BaSrAg2P2 in P-3m1, no. 164 was studied in DFT-r2SCAN, where its stiffness matrix element C13 equals 29.85 GPa, its stiffness matrix element C33 equals 82.64 GPa, its stiffness matrix element C44 equals 33.39 GPa, its Poisson's ratio from the Hill-averaged bulk and shear moduli equals 0.235, its isotropic aggregate V_P equals 4.410 km/s and its aggregate shear-wave velocity V_S equals 2.596 km/s.
Li3Sc3Ag3AlGa2 in Imm2, no. 44 was studied in rev-vdW-DF2 (remark: doubtful: it includes the strain energy of another functional's geometry), where its formation energy equals -0.37 eV per atom.
Within DFT-PBEsol, Mg3Mo2WRh6 in Cmmm, no. 65 is found to have a D(E) averaged from about 0.4 eV below to about 0.4 eV above E_F of 0.620 states/eV per atom, a polycrystalline shear modulus in the Voigt-Reuss-Hill approximation of 99.56 GPa, a polycrystalline Young's modulus (Hill) of 251.6 GPa, a frequency of the highest optical mode at Γ in the computed cell of 334.4 cm⁻¹, a ΔH_mix relative to MgWRh2 (P4/mmm) and MgMoRh2 (P4/mmm) of -2.478 meV/atom and a Poisson's ratio from the Hill-averaged bulk and shear moduli of 0.263.
W3Mo5 in C2, no. 5 was studied in DFT-r2SCAN, where its D(E) averaged from about 0.2 eV below to about 0.2 eV above E_F equals 0.504 states/eV per atom.
Within DFT-r2SCAN, Cs2BaCd2Se4 in C2/m (+3.6% uniaxial strain along [100]) is found to have an a-axis lattice constant of 18.07 Å, a b-axis length of 4.511 Å, a cell length c of 8.714 Å, a D_calc of 4.747 g cm⁻³, an average nearest-neighbor distance of 2.951 Å and a d_min(Ba–first shell) of 3.247 Å.
SrPtP2 in P2/m was studied in optB88-vdW, where its formation energy equals -0.95 eV per atom.
Zn4S3Te in I-42m, no. 121 was studied in r2SCAN+D4, where its effective mass of electrons equals 0.19 m0.
Within DFT-HSE06, HfTiAsP in P-6m2, no. 187 is found to have a D(E) averaged from about 0.2 eV below to about 0.2 eV above E_F of 0.220 states/eV per atom.
AgInSiTe4 in I-4, no. 82 was studied in DFT-r2SCAN, where its D_calc equals 5.557 g cm⁻³, its average nearest-neighbor distance equals 2.618 Å, its a-axis lattice constant equals 6.182 Å, its cell length c equals 11.90 Å and its d_avg (Te site to first-shell neighbours) equals 2.536 Å.
Within rev-vdW-DF2, InAl3P3Sb in P3m1, no. 156 is found to have a bulk elastic modulus of 66 GPa.
Within DFT-PBEsol, Cd4SnTe5 in Imm2, no. 44 is found to have a softest optical mode frequency at q = 0 (negative if unstable) of 12.55 cm⁻¹.
Cd2HfO4 in C2/m, no. 12 ((001) in-plane biaxial strain of +2.25%) was studied in DFT-HSE06, where its out-of-plane strain normal to (001) equals -0.103 %.
BeZnTe2 in Pmn21 (+2.4% uniaxial strain along [001]) was studied in vdW-DF2, where its mean atomic volume equals 28.2 A^3/atom.
Within DFT-r2SCAN, Mg2GaPN4 in Pmn2_1, no. 31 (remark: doubtful) is found to have a hole conductivity effective mass (directional harmonic mean) of 1.569 m0.
Within DFT-r2SCAN, Ba2Sr2As2O in I4/mmm, no. 139 is found to have a hole conductivity effective mass (directional harmonic mean) of 0.320 m0.
Within PET-OMat-S (machine-learned potential), MgCd2S3 in Immm, no. 71 (sheared by +1.5% between the [010] and [001] axes) is found to have a κ_l,avg (300 K) of 1.877 W/mK and a mean κ_lat of the monoisotopic crystal at T = 300 K of 1.882 W/mK.